First-principles data

Crystal & Case & Functional & Remark & Result \\
\hline
H_i defect in amorphous In-Ga-Zn oxide, cation ratio In:Ga:Zn = 5:1:6 & mean of the samples & HSE06 (relaxed in HSE06) & a learned potential made the glass; not checked against measurements; the RPA puts such levels lower in energy & transition level below conduction band (+1/-1, between each charge's most stable site, counting only the hydride at -1) -0.96 eV \\
N_O defect in a-In-Ga-Zn-O with a cation ratio of In:Ga:Zn = 1:3:2 & at the oxygen site bound to gallium at 1.84 and 1.85 Å and to zinc at 1.99 Å before defect formation & HSE06 (relaxed in HSE06) & a learned potential made the glass; not checked against measurements, and a related check on crystals missed; one site in one model & transition level below conduction band (+1/0) 1.19 eV; transition level below conduction band (0/-1) 0.98 eV; transition level above valence band (+1/-1) 1.79 eV; transition level above valence band (+1/0) 1.69 eV; transition level above valence band (0/-1) 1.89 eV \\